formula & symmetry & system & method & remark & result \\
\hline
Al2NbTi & P4/mmm, tetragonal & 3/3 SL & BEEF-vdW & doubtful: the k-mesh, or the interpolation on it, may be too coarse & average DOS within approximately ±0.4 eV of the Fermi level 0.669 states/eV per atom \\
InScN2 & P-4m2, tetragonal & 1/1 SL & B1WC & - & computed bandgap 2.38 eV \\
Zr2Ta2FeCo & P4212 & 1 + 1 superlattice & PBEsol & - & formation enthalpy -0.17 eV atom⁻¹ \\
Pd2V & Immm, orthorhombic & - & vdW-DF3-opt2 & - & formation enthalpy -0.29 eV atom⁻¹ \\
GaAlZnV & Pmm2, orthorhombic & 4/4 SL & PET-OMAD-S (machine-learned potential) & - & formation enthalpy -0.17 eV atom⁻¹ \\
Pt6FeCr & P4/mmm, tetragonal & 1/1 SL & PBEsol & - & V/N 14.4 Å³/atom \\
GaAuHf & F-43m, cubic & - & LDA & - & computed bandgap 0.59 eV \\
ZrHfB4 & P6/mmm, hexagonal & 2/2 SL & r2SCAN & - & C33 449.8 GPa; C44 262.7 GPa; ν (Hill average) 0.129; longitudinal wave velocity of the polycrystalline aggregate 8.197 km/s; transverse elastic wave velocity in the polycrystal 5.348 km/s; Debye temperature derived from elastic moduli 808.0 K \\
Mg2CaSe3 & P-3m1, trigonal & - & SCAN & - & electron effective mass 0.41 m_e \\
CsGeClBr2 & P4mm, tetragonal & - & PBEsol & - & unit-cell edge length a 5.474 Å; c 5.328 Å; density ρ 4.168 g/cm³; average nearest-neighbor distance 2.808 Å; average bond length from Ge to its 3 closest atoms 2.618 Å \\
CoMnW4Ti2 & P-4m2, tetragonal & 1/1 SL & r2SCAN & - & average DOS within approximately ±0.4 eV of the Fermi level 0.649 states/eV per atom; spin polarization near the Fermi level 19.26 %; largest local spin magnetic moment μ_spin 1.436 μB \\
Cr2V5Nb5 & Pmma, orthorhombic & 2/2 SL & optPBE-vdW & doubtful: it includes the strain energy of another functional's geometry & formation enthalpy 0.05 eV atom⁻¹ \\
BiY2O2 & I4/mmm, tetragonal & - & PBEsol & doubtful & index of refraction at 589 nm 1.609; extinction coefficient κ (λ = 589 nm) 0.217 \\
GaPdZr & P63/mmc, hexagonal & - & LAK & - & computed bandgap 0.00 eV \\
Sn4Ag2ZrHf & P4mm, tetragonal & - & PET-OMat-S (machine-learned potential) & - & shear modulus (VRH average) 38.34 GPa; Hill Young's modulus E_H 100.0 GPa; C11 124.6 GPa; C12 75.61 GPa; C13 65.04 GPa; C33 110.1 GPa \\
AgCeGe & P63mc, hexagonal & - & MVS & doubtful: the cells may be in different spin or electronic states, so their differences needn't come from the stated change & magnetic moment per atom 0.33 μ_B/atom \\
RuKCsI6 & R-3m, rhombohedral & 2/2 SL & PBEsol & - & V/N 37.5 Å³/atom \\
PtTiSi2 & Cmcm, orthorhombic & - & r2SCAN & - & V/N 15.4 Å³/atom \\
MgCdTeSe & P4/mmm & 1 + 1 superlattice & PET-OMAD-S (machine-learned potential) & - & bulk modulus K 60 GPa \\
Zn2Cs2AsP & P-3m1, trigonal & 2/2 SL & PBEsol & - & density ρ 4.849 g/cm³; average nearest-neighbor distance 2.843 Å; unit-cell edge length a 4.155 Å; c 23.02 Å; average bond length from As to its 3 closest atoms 2.399 Å; average bond length from P to its 3 closest atoms 2.399 Å \\
In2Ru4WTa & P-3m1, trigonal & 3/3 SL & PET-OMat-S (machine-learned potential) & - & bulk modulus K 221 GPa \\
PtCoMgSi2 & Amm2, orthorhombic & 2/2 SL & PBEsol & - & formation enthalpy -0.51 eV atom⁻¹ \\
Ga3Co2Mg2 & C2/m, monoclinic & - & PET-OMat-S (machine-learned potential) & - & formation enthalpy -0.22 eV atom⁻¹ \\
YAgGe & P63/mmc & - & PBEsol & - & average DOS within approximately ±0.4 eV of the Fermi level 0.379 states/eV per atom \\